Computed values

Task: estimate the ωB97M-V with measured sublimation enthalpies and rev-vdW-DF2's formation energy of the solid result for the reaction Sc(Me-amd)Cp2(g) + 1/2 Si2Cl6(g) → ScSi(s) + 2 CpH(g) + 2 C2H2(g) + N2(g) + 3 HCl(g) (Me-amd: N,N'-dimethylacetamidinate) (remark: this method missed its lab check).
Answer: reaction enthalpy at 298 K 9.66 eV

Q: What does ωB97M-V with measured sublimation enthalpies give for the reaction Ni(tmeda)Cl2(g) + 2 AlH3(N(CH3)3)(g) → Ni(s) + 2 AlCl(g) + 2 N(CH3)3(g) + 2 C2H2(g) + 2 HCN(g) + 8 H2(g) (tmeda: tetramethylethylenediamine) (remark: this method missed its lab check)?
A: The reaction enthalpy at 298 K is 10.33 eV.

Q: What does ωB97M(2) with measured sublimation enthalpies and rev-vdW-DF2's formation energy of the solid give for the reaction Ni(tmeda)Cl2(g) + 10/3 SiH2I2(g) → NiSi(s) + tmeda(g) + 5/3 SiI4(g) + 2/3 SiHCl3(g) + 3 H2(g) (tmeda: tetramethylethylenediamine) (remark: the same calculation in ωB97M-V missed its lab check)?
A: The reaction enthalpy at 298 K is -1.31 eV.

Task: estimate the ωB97M-V with measured sublimation enthalpies result for the reaction CoCp2(g) + 5 HCHO(g) → Co(s) + 5 C2H2(g) + 5 CO(g) + 5 H2(g) (remark: this method missed its lab check).
Answer: reaction enthalpy at 298 K 8.86 eV

Task: estimate the CCSD(T) with measured sublimation enthalpies result for the reaction Pt(acac)2(g) + 5 H2(g) → Pt(s) + 4 CO(g) + 6 CH4(g) (acac: acetylacetonate).
Answer: reaction enthalpy at 298 K -3.19 eV

Q: What does ωB97M(2) with measured sublimation enthalpies give for the reaction WOCl4(g) + 1/2 CH3CH(CH3)OH(g) → W(s) + 3/2 CO(g) + 4 HCl(g) (remark: the same calculation in ωB97M-V missed its lab check)?
A: The reaction enthalpy at 298 K is 3.24 eV.

Q: What does ωB97M(2) with measured sublimation enthalpies and rev-vdW-DF2's formation energy of the solid give for the reaction 5 Ti(CH3)2Cp2(g) + 13 SiCl4(g) + 36 H2(g) → Ti5Si3(s) + 10 cyclo[CH(SiH3)CHCHCHCH](g) + 5 C2H4(g) + 52 HCl(g) (remark: the same calculation in ωB97M-V missed its lab check)?
A: The reaction enthalpy at 298 K is 47.65 eV.

Task: estimate the ωB97M-V with measured sublimation enthalpies and rev-vdW-DF2's formation energy of the solid result for the reaction CoCp2(g) + 2 SiH3CH3(g) → CoSi2(s) + 6 C2H2(g) + 5 H2(g) (remark: this method missed its lab check).
Answer: reaction enthalpy at 298 K 10.77 eV

Task: estimate the ωB97M(2) with measured sublimation enthalpies result for the reaction MoO2(acac)2(g) + Al(CH3)3(g) → Mo(s) + Al(acac)(CH3)2(g) + 1/2 CH3C(O)CHCCH2(g) + 7/2 HCHO(g) (acac: acetylacetonate) (remark: the same calculation in ωB97M-V missed its lab check).
Answer: reaction enthalpy at 298 K 3.31 eV

Task: estimate the CCSD(T) with measured sublimation enthalpies and rev-vdW-DF2's formation energy of the solid result for the reaction 3 Al(N(CH3)2)3(g) + 2 NiCp(NO)(g) + 9/2 H2(g) → Ni2Al3(s) + 2 CpH(g) + 3 HN(CH3)2(g) + 6 CH3NCH2(g) + 2 NH3(g) + 2 H2O(g).
Answer: reaction enthalpy at 298 K -0.13 eV

Task: estimate the CCSD(T) with measured sublimation enthalpies and rev-vdW-DF2's formation energy of the solid result for the formation of TiSi₂(s), 6 HCl(g) and 4 HF(g) from TiF₄(g), Si₂Cl₆(g) and 5 H₂(g).
Answer: reaction enthalpy at 298 K 7.40 eV

Task: estimate the CCSD(T) with measured sublimation enthalpies and rev-vdW-DF2's formation energy of the solid result for the overall deposition reaction MoCl₅(g) + 9/2 SiH₄(g) → MoSi₂(s) + 5/2 SiCl₂(g) + 9 H₂(g).
Answer: reaction enthalpy at 298 K -3.07 eV